{"formula": "GaTeI", "sg": "Pnma", "case": "Zn_Ga defect", "xc": "r²SCAN+rVV10", "room-temperature linewidth of the acceptor emission band [eV]": 0.36}
{"formula": "4H-SiC", "case": "B_C defect", "xc": "the study of a defect (r²SCAN+rVV10, along one configuration coordinate)", "room-temperature linewidth of the acceptor emission band [eV]": 0.34, "Huang-Rhys factor of the defect": 2.5}
{"formula": "CaIn2S4", "sg": "Cccm", "case": "Cd on In's site", "xc": "the study of a defect (r²SCAN+rVV10, along one configuration coordinate)", "room-temperature linewidth of the acceptor emission band [eV]": 0.41, "Huang-Rhys factor of the defect": 26.2}
{"formula": "AlAsS", "sg": "Pbam", "case": "P_S defect", "xc": "the study of a defect (r²SCAN+rVV10, along one configuration coordinate)", "room-temperature linewidth of the acceptor emission band [eV]": 0.21, "Huang-Rhys factor of the defect": 5.2}
{"formula": "AgMg2AlS4", "sg": "I-4", "case": "P_S defect", "xc": "the study of a defect (r²SCAN, along one configuration coordinate)", "room-temperature linewidth of the acceptor emission band [eV]": 0.36, "Huang-Rhys factor of the defect": 9.3}
{"formula": "Rb2AsI5", "sg": "I4mm", "case": "Te_I defect", "xc": "r²SCAN+rVV10", "room-temperature linewidth of the acceptor emission band [eV]": 0.38}
{"formula": "Li3AsO4", "sg": "Pmn21", "case": "N_O defect", "xc": "the study of a defect (r²SCAN+rVV10, along one configuration coordinate)", "room-temperature linewidth of the acceptor emission band [eV]": 0.74, "Huang-Rhys factor of the defect": 15.4}
{"formula": "Zn2Al2Se5", "sg": "P21", "case": "As on Se's site", "xc": "the study of a defect (r²SCAN, along one configuration coordinate)", "room-temperature linewidth of the acceptor emission band [eV]": 0.37, "Huang-Rhys factor of the defect": 17.3}